DFT results

ZrNbVGe6 (P2)
functional: WC
remark: doubtful: it includes the strain energy of another functional's geometry
ΔH$_{mix}$ relative to Zr$_2$VGe$_6$ (C222) and Nb$_2$VGe$_6$ (C222): -4.256 meV/atom